We ran r2SCAN on H(i) in V3Zr2ScN3 (space group P4/nmm, tetragonal) and found that its Eb of one added H atom is 0.42 eV, its change in cell volume induced by one extra hydrogen atom is 1.8 Å3 and its net cell magnetic moment change ΔM for one added H atom is 0.00 Bohr magnetons.
When the Ga6CdMg16PbAg8S32(011) surface (space group P1, triclinic) is calculated with r2SCAN (remark: perhaps lowered by a distortion), the E_surf is 0.53 J/m^2.
When Na2Ta8C9 (space group R-3m) is calculated with r2SCAN, the formation energy per atom is -0.46 eV atom⁻¹.
We ran r2SCAN on the SnRh6U(113) surface (space group P4/mmm, tetragonal) and found that its E_surf is 1.86 J/m^2.
We ran r2SCAN on AlBe3N3 (space group R3m, rhombohedral) and found that its volumetric mass density is 2.89 g/cc, its decomposition energy ΔEd (compound minus competing phases) is 81 meV per atom and its cohesive energy (E_coh) is 5.44 eV atom⁻¹.
When SnMgCs2 (space group Cmcm, orthorhombic) is calculated with r2SCAN, the volume is 46.5 Å^3/atom.
When SnP2O7 (space group P2_12_12_1, orthorhombic) is calculated with HSE06, the calculated direct gap Eg^dir is 5.67 eV and the calculated band gap with SOC is 5.67 eV.
When BiSr4LiTe3 (space group P-3m1, trigonal) is calculated with HSE06, the calculated direct gap Eg^dir is 2.10 eV and the calculated band gap with SOC is 0.66 eV.